Computed values

NaTl2AlF6 in Fm-3m, No. 225; GGA-PBEsol; elastic constant C44 20.41 GPa; Voigt-Reuss-Hill Poisson ratio ν_VRH 0.322; longitudinal sound speed in the polycrystalline material 3.462 km/s; transverse acoustic velocity vT in polycrystalline form 1.775 km/s; Debye temperature derived from elastic moduli 244.0 K
BaCa2LaCu in P4/mmm, No. 123; MACE-MPA-0 (machine-learned potential); elastic constant C44 10.54 GPa; Voigt-Reuss-Hill Poisson ratio ν_VRH 0.280; longitudinal sound speed in the polycrystalline material 3.138 km/s; transverse acoustic velocity vT in polycrystalline form 1.734 km/s; Debye temperature derived from elastic moduli 170.2 K
TiZrCrMo3 in R3m, No. 160; PET-OMat-S (machine-learned potential); elastic constant C44 46.82 GPa; Voigt-Reuss-Hill Poisson ratio ν_VRH 0.372; longitudinal sound speed in the polycrystalline material 5.689 km/s; transverse acoustic velocity vT in polycrystalline form 2.572 km/s; Debye temperature derived from elastic moduli 336.8 K
Cd2Zn3S2Te3 in R3m; Stillinger-Weber (force field); elastic constant C44 24.98 GPa; Voigt-Reuss-Hill Poisson ratio ν_VRH 0.311; longitudinal sound speed in the polycrystalline material 4.332 km/s; transverse acoustic velocity vT in polycrystalline form 2.270 km/s; Debye temperature derived from elastic moduli 252.8 K
Mo3IrAgAl3 in P3m1, No. 156; GGA-PBEsol; elastic constant C44 42.13 GPa; Voigt-Reuss-Hill Poisson ratio ν_VRH 0.344; longitudinal sound speed in the polycrystalline material 5.309 km/s; transverse acoustic velocity vT in polycrystalline form 2.592 km/s; Debye temperature derived from elastic moduli 342.8 K
SrCaO2 in R-3m, No. 166; rigid-ion Morse (force field); elastic constant C44 70.93 GPa; Voigt-Reuss-Hill Poisson ratio ν_VRH 0.269; longitudinal sound speed in the polycrystalline material 6.142 km/s; transverse acoustic velocity vT in polycrystalline form 3.453 km/s; Debye temperature derived from elastic moduli 461.8 K
Zr4In2CO in P-3m1; PET-OMat-S (machine-learned potential); elastic constant C44 61.02 GPa; Voigt-Reuss-Hill Poisson ratio ν_VRH 0.282; longitudinal sound speed in the polycrystalline material 5.040 km/s; transverse acoustic velocity vT in polycrystalline form 2.778 km/s; Debye temperature derived from elastic moduli 350.9 K
Ti2AlRh in P4/mmm; HSE12; elastic constant C44 76.38 GPa
LiCuS in F-43m, No. 216; SG4; elastic constant C44 51.28 GPa; Voigt-Reuss-Hill Poisson ratio ν_VRH 0.257; longitudinal sound speed in the polycrystalline material 5.752 km/s; transverse acoustic velocity vT in polycrystalline form 3.289 km/s; Debye temperature derived from elastic moduli 455.2 K
LiLaSTe in P3m1, No. 156; MACE-MPA-0 (machine-learned potential); elastic constant C44 9.28 GPa; Voigt-Reuss-Hill Poisson ratio ν_VRH 0.312; longitudinal sound speed in the polycrystalline material 3.546 km/s; transverse acoustic velocity vT in polycrystalline form 1.852 km/s; Debye temperature derived from elastic moduli 198.3 K
Ba6MgZnSe8 in R32, No. 155; MACE-MPA-0 (machine-learned potential); elastic constant C44 16.64 GPa; Voigt-Reuss-Hill Poisson ratio ν_VRH 0.268; longitudinal sound speed in the polycrystalline material 3.576 km/s; transverse acoustic velocity vT in polycrystalline form 2.013 km/s; Debye temperature derived from elastic moduli 206.3 K
FeCuZn6 in P4/mmm; SevenNet-0 (machine-learned potential) (remark: not the ground state); elastic constant C44 23.42 GPa; Voigt-Reuss-Hill Poisson ratio ν_VRH 0.411; longitudinal sound speed in the polycrystalline material 4.089 km/s; transverse acoustic velocity vT in polycrystalline form 1.586 km/s; Debye temperature derived from elastic moduli 224.0 K